Crystal; Space group; System; Theory; Remark; Result
isolated system of one neutral lithium atom and one neutral barium atom; -; ΔE = E_pair − ΣE_atom, lowest electronic state identified; scalar-relativistic Hartree-Fock; not checked against measurements; "interaction potential at an internuclear distance of 0.1 Å 11105.5 eV; interaction potential at an internuclear distance of 0.125 Å 7691.6 eV; interaction potential at an internuclear distance of 0.15 Å 5633.1 eV; interaction potential at an internuclear distance of 0.2 Å 3329.1 eV; interaction potential at an internuclear distance of 0.25 Å 2102.0 eV; interaction potential at an internuclear distance of 0.3 Å 1396.9 eV"
surface-hydroxylated m-HfO₂(1̄11), θ(terminal OH) = 2.3 nm⁻², θ(bridging OH) = 2.3 nm⁻²; -; etch step *Hf + *OH + HF(g) + NH3(g) → *Hf-F + H2O(g) + NH3(g) (HF turning OH into H2O, with NH3 as the proton's relay), periodic surface cell, 1.31 nm² in area; r2SCAN+rVV10; not checked against measurements; "co-adsorption energy of both molecules before reaction (negative if bound) -2.09 eV; energy of reaction between the separated reactants and the separated products -0.56 eV; energy of the adsorbed product state with respect to the separated reactants -2.54 eV; energy required to desorb both product molecules into the gas phase 1.98 eV"
monoclinic gallium sesquioxide; -; Va_Ga, charge 0, spin 1/2, on the Ga site with 4 O at a mean 1.84 Å, about C1 symmetry, nucleus: Ga with 5 O at 1.88 to 2.10 Å, 3.79 Å from the atom with the most spin; r2SCAN on HSE06 geometries; "this charge is never the stable one; the isotropic part lacks core polarization; in a test radical the isotropic part was over 25% off the all-electron value"; "A_iso(⁶⁹Ga) -8.12 MHz; ⁶⁹Ga anisotropic hyperfine parameter b (A∥ = a + 2b) 0.70 MHz"
F-adsorbed diamond(100) (θ = 4.0 F/nm², clean starting surface: 2×1, symmetric dimers); -; periodic surface cell, 1.01 nm² in area; r2SCAN+rVV10; "r2SCAN+rVV10's magnetism here may be an artefact; this method missed its lab check on level shifts"; "HOMO level of the slab relative to vacuum -6.58 eV; E_LUMO − E_vac of the slab -4.46 eV"
gas-phase dissociation SnCl3(OAc)⁺ (rearranged) → SnCl3⁺ + OAc; -; -; ωB97M-V//ωB97X-D3(BJ); not checked against measurements; ΔE_diss(0 K) 2.10 eV
Al₇InN₈; Cm; Asᵢ, chemically ordered alloy; DD-RSH-CAM; "a lower state may be missing; the guest may have taken a host atom's site; this method missed its lab check"; most positive thermodynamically stable charge state 5 e
gas-phase reaction Mo(NMe2)4 + H2O → Mo(NMe2)3(OH) + HNMe2; -; -; transition-state theory on CCSD(T)//PBE0-D3(BJ); "not checked against measurements; the barrier from the reactants' complex may be much higher"; "log10 of the rate per molecule in s⁻¹ at a co-reactant partial pressure of 100 Pa and 200 °C 1.4; log10 of the rate per molecule in s⁻¹ at a co-reactant partial pressure of 100 Pa and 300 °C 1.6; log10 of the rate per molecule in s⁻¹ at a co-reactant partial pressure of 100 Pa and 400 °C 1.8"
Pca2₁ HfO₂ with 6.25% La on cation sites, compensated by vacancies on 1.56% of O sites; -; (001) thin film under +2% epitaxial strain, equal biaxial, one Hf₃₀La₂O₆₃ SQS supercell, single-domain, Cartesian 1 along the longest lattice vector of the polar cell, 3 along +P with fluorite as the zero of polarization; DFT (LDA); not checked against measurements; "elastic modulus C44 86 GPa; elastic modulus C55 72 GPa; elastic modulus C66 104 GPa"
wolfram; Im3̄m; shear plane (112), shear direction [1̄1̄1], constant isotropic confining pressure 4 GPa, all other stresses relaxed, stress and strain zeroed after pressurization; DFT-r2SCAN; -; "strain enthalpy at 19.2% shear strain 248.7 meV/atom; strain enthalpy at 21% shear strain 282.0 meV/atom"
cobalt disilicide; Fm3̄m; Ag_Si; r2SCAN + defect scattering theory; not checked against measurements; residual resistivity per atomic percent in the dilute limit 19.2 μΩ cm per at.%
thermal ALD of ruthenium on the (0001) face of ruthenium by successive exposures to [Ru(η⁴-C(CH2)3)(CO)₃], O₂ and NH₃; -; doses: 10 Pa for 2 s then 100 Pa for 10 s then 100 Pa for 10 s, with 5 s purges, tmm: trimethylenemethane; a mean-field microkinetic model on optB88-vdW//rev-vdW-DF2 (worse than guessing on published processes); "this model missed its lab check; the model has no sink for the precursor's carbon, so any that stays limits growth; self-limited growth"; "net Ru deposition per ALD cycle at 100 °C 2.6 atoms/nm²; net Ru deposition per ALD cycle at 200 °C 3.8 atoms/nm²; net Ru deposition per ALD cycle at 300 °C 4.0 atoms/nm²"
gaseous MoH2Cl; -; name: chlorodihydridomolybdenum; ωB97M-V//ωB97X-D3(BJ); -; "ΔE_relax (cation, neutral geometry → rearranged cation geometry) -1.01 eV; energy of the optimised anion relative to the vertically formed anion -0.71 eV"
rock-salt MgO with 4 Be for Mg in 16 formula units; -; one quasi-random cell, stress-free, space group P1, pseudocubic axes a ≤ b ≤ c; PBEsol on r2SCAN+rVV10 geometries; not checked against measurements; "mean Born dynamical charge of oxygen in the a direction -1.94 e; ⟨Z*_bb⟩ of O -1.95 e; average dynamical effective charge of oxygen in the c direction -1.94 e"
nitrogen substituting for oxygen in amorphous indium gallium zinc oxide (In:Ga:Zn = 1:3:2); -; O site with Ga–O = 1.85 Å and In–O = 2.09, 2.09 Å before defect formation, E_F = E_CBM, chemical potentials from ½N₂ and ½O₂; HISS; "a learned potential made the glass; not checked against measurements, and a related check on crystals missed; one site in one model"; "E^f (q = +1) 5.97 eV; E^f (q = -1) 3.90 eV"
SiO₂ (amorphous, 4.1 surface OH per nm²); -; "C atom (in C2H7OSi; bonded to 3 H and Si; one of 2 alike) of the adsorbed product of the step O-SiMe2(NMe2)* + H2O → O-SiMe2(OH)* + HNMe2 (earlier: SiMe2(NMe2)2 binds at O-H and loses NMe2 as HNMe2), 0.69 nm⁻² coverage"; r2SCAN ΔSCF on r2SCAN+rVV10 geometries; "not checked against measurements; one small patch, and a learned potential made the glass; the surface is metastable, as it has a lower form; the product may have lower forms"; "C 1s binding energy shift relative to C bonded to 3 H and one Si in gas-phase SiMe2(NMe2)2 0.36 eV; initial-state contribution to the C 1s core-level shift relative to C bonded to 3 H and Si in gas-phase SiMe2(NMe2)2 0.68 eV; final-state contribution to the C 1s binding-energy shift relative to C bonded to 3 H and Si in gas-phase SiMe2(NMe2)2 -0.32 eV"
process VCl(g) + e⁻ → V(g) + Cl⁺(g) + 2e⁻; -; -; CCSD(T)//ωB97X-D3(BJ); "not checked against measurements; a ground state's spin is unsure"; thermochemical threshold E_th(0 K) 17.04 eV